First-principles data

formula  symmetry  case  functional  volume per atom [Å^3/atom]
GaAlS2Se  Cm  -0.5% isotropic strain within the (100) plane  HSE06 hybrid DFT  23
ordered HfS1.25Te0.75  Pm  -0.8% uniaxial deformation along [100]  HSE06+D3(BJ)  24
InAlNSb  P222_1  -  MACE-MPA-0 (machine-learned potential)  21
Ba2Ag2S2Se  C2/m  -  N12  28
Rb3P  P6/mmm  -  GGA-PBEsol  53
LaCo2Ge2  I4/mmm  -  HSE12  17
Mg2ZrN2  P-3m1  -2% uniaxial deformation along [0001]  rSCAN  13
BaCaCu2Ag2  P-3m1  -  r²SCAN+SOC  24